{"compound": "InSbCl6", "space_group": "P312", "system": "O_i[0], relative to the pure elements, supercell of 24 atoms", "method": "vdW-DF-C09", "remark": "doubtful: it includes the strain energy of another functional's geometry", "energy of formation [eV]": 0.43}
{"compound": "Sc3IrO", "space_group": "R-3c", "method": "SevenNet-0 (machine-learned potential)", "remark": "without LO-TO splitting", "highest-frequency Γ mode without LO–TO splitting [cm^-1]": 367}